MnPt12In3 [P4/mmm, No. 123], Mg-for-In substitution (site 1 of 2), 1 out of 6 / PBEsol+DMFT / largest screened d-shell local moment in the paramagnetic phase: 3.909 μ_B / largest unscreened (instantaneous) d-shell local moment: 4.018 μ_B
Ca3Cu2Ni2As4 [P-3m1, No. 164] / PBEsol+DMFT / largest screened d-shell local moment in the paramagnetic phase: 0.075 μ_B / largest unscreened (instantaneous) d-shell local moment: 1.030 μ_B
CoSb2O6 [P-31m], (10-11) surface, 9.4 Å film / PBEsol+DMFT (remark: not the ground state) / largest screened d-shell local moment in the paramagnetic phase: 2.899 μ_B / largest unscreened (instantaneous) d-shell local moment: 2.920 μ_B
Co3Ni2 [R-3m, No. 166] / PBEsol+DMFT / largest screened d-shell local moment in the paramagnetic phase: 0.847 μ_B / largest unscreened (instantaneous) d-shell local moment: 1.644 μ_B / effective mass enhancement: 2.244
MnNiF6 [R-3] / PBEsol+DMFT / largest screened d-shell local moment in the paramagnetic phase: 2.958 μ_B / largest unscreened (instantaneous) d-shell local moment: 3.081 μ_B
Fe5Si3 [P63/mcm], Al substituting for Fe (15-fold site), 1 in 20 / PBEsol+DMFT / largest screened d-shell local moment in the paramagnetic phase: 1.137 μ_B / largest unscreened (instantaneous) d-shell local moment: 2.009 μ_B
L12 CrPt3 [Pm-3m] / PBEsol+DMFT / largest screened d-shell local moment in the paramagnetic phase: 3.504 μ_B / largest unscreened (instantaneous) d-shell local moment: 3.752 μ_B
BaNi4O8 [R-3m, No. 166], Bi-for-Ni substitution (site 1 of 2), with 25% bismuth / PBEsol+DMFT / largest screened d-shell local moment in the paramagnetic phase: 1.000 μ_B / largest unscreened (instantaneous) d-shell local moment: 1.366 μ_B
MoFeGa [P-62m], neutral Fe vacancy (next to 2 Fe, 6 Ga and 3 Mo), 27-atom cell / PBEsol+DMFT / largest screened d-shell local moment in the paramagnetic phase: 0.426 μ_B / largest unscreened (instantaneous) d-shell local moment: 1.847 μ_B
Mg2Ni3As [P6_3/mmc, No. 194], Ag-for-Mg substitution, 1 out of 12 / PBEsol+DMFT / largest screened d-shell local moment in the paramagnetic phase: 0.092 μ_B / largest unscreened (instantaneous) d-shell local moment: 0.960 μ_B
CrRhAs [P31m, No. 157] / PBEsol+DMFT (remark: not the ground state) / largest screened d-shell local moment in the paramagnetic phase: 3.845 μ_B / largest unscreened (instantaneous) d-shell local moment: 4.016 μ_B
PdAgTl2Cl6 [Fm-3m, No. 225], neutral Tl vacancy, periodic cell with 40 atoms / PBEsol+DMFT / largest screened d-shell local moment in the paramagnetic phase: 0.194 μ_B / largest unscreened (instantaneous) d-shell local moment: 1.051 μ_B